We ran r2SCAN + Landauer transport on the C-decorated asymmetric Σ75 (3 4̄ 0)/(2 1̄1 10) grain boundary (52.2°) in bcc Mo (lowest arrangement found, 1.34 solute atoms per nm²) (remark: this method missed its lab check on pure metals' clean boundaries) and found that its specific resistance added to the clean boundary's is 0.044 fΩ m², its specific resistance is 0.988 fΩ m², its mean electron reflection probability (incident from the (3 -4 0) grain) is 54.1 %, its mean electron reflection probability (incident from the (2 -11 10) grain) is 53.4 % and its Landauer conductance per area is 0.5443 ×10¹⁵ S/m².
We ran LAK + Landauer transport on Ag at the Σ11 (113) symmetric tilt boundary about [11̄0] in fcc Cu (substituting for Cu, 1.18 solute atoms per nm²) (remark: the same calculation in r2SCAN missed its lab check on pure metals' clean boundaries; may not be converged) and found that its specific resistance added to the clean boundary's is 0.0036 fΩ m², its specific resistance is 0.0706 fΩ m², its mean electron reflection probability is 7.40 % and its Landauer conductance per area is 1.048 ×10¹⁵ S/m².